First-principles data

Q: What does r2SCAN give for Ti4W2Ga3C3 (space group C2/c)?
A: The electronic density of states N(E$_F$) with SO coupling is 0.31 per eV per atom.

Q: What does r²SCAN+rVV10 give for rocksalt TbBi?
A: The electronic density of states N(E$_F$) with SO coupling is 0.14 per eV per atom.

Task: estimate the r2SCAN result for hexagonal ZrNiSb (space group #187).
Answer: electronic density of states N(E$_F$) with SO coupling 0.75 per eV per atom

Q: What does r2SCAN give for tetragonal ThCo$_2$Sn$_2$ (space group #129)?
A: The electronic density of states N(E$_F$) with SO coupling is 0.57 per eV per atom.